I2 on α-cristobalite SiO2(101) with 4.9 single silanols per nm², non-dissociative adsorption, θ = 0.61 nm⁻² by r²SCAN+rVV10 -> deformation energy of the surface 0.12 eV, molecular deformation energy on adsorption 0.00 eV, interaction energy between the deformed adsorbate and the deformed surface -0.61 eV, change in nonlocal dispersion energy on adsorption -0.21 eV, change in vibrational zero-point energy (ZPE) due to adsorption 0.01 eV, top harmonic vibrational wavenumber of the adsorbate 208 cm-1